Computed values

| crystal | space group | case | method | remark | substitution energy [eV] |
|---|---|---|---|---|---|
| SrLaFeSnO6 | Pc | Sb substituting for Sn, 1 in 4 | r²SCAN | not the ground state | 1.04 |
| BaAgIn6 | P4/mmm | Pt substituting for Ag, 1 in 4 | HSE06 | doubtful | -1.41 |
| ordered Hf0.5Ti0.5CuGe2 | P4mm | Zr(Ti) defect, 1 in every 4 substituted | HSE06 | - | -0.65 |
| RhSbSe | P2_13 | Ge(Sb) defect, 1 in every 16 substituted | PBEsol | doubtful | 0.78 |
| ordered Mg0.125Cd0.75Zn0.125Se | I-4m2 | S(Se) defect (next to 3 Cd and 1 Mg), 1 in every 16 substituted | r²SCAN | - | -0.20 |
| Sn3Ge5Si4 | Cm | In(Sn) defect (next to 3 Ge and 1 Sn), 1 in every 9 substituted | TPSS | doubtful: it includes the strain energy of another functional's geometry | 0.45 |
| PtBa2Si | Amm2 | Al(Si) defect, 1 in every 8 substituted | PET-OMat-S (machine-learned potential) | - | 0.53 |
| Ta3Nb3W2C4 | P3m1 | P substituting for C (next to 3 Nb and 3 W), 1 in 16 | PBEsol | - | 1.77 |
| ordered Sn0.4Si0.6 | I-4m2 | Ge(Sn) defect (site 2 of 3), 1 in every 12 substituted | r²SCAN+SOC | - | -0.22 |
| ordered Hf1.5Ti1.5Al | Pmmm | Sn(Al) defect, 1 in every 8 substituted | HSE06 | doubtful: it includes the strain energy of another functional's geometry | -0.06 |
| TaS2 | - | Br(S) defect in a sheet, 1 in every 24 substituted | r²SCAN+SOC | doubtful: it includes the strain energy of another functional's geometry | -0.32 |
| A15 AlNb3 | Pm-3n | Fe(Nb) defect, 1 in every 24 substituted | HSE06 | - | 1.73 |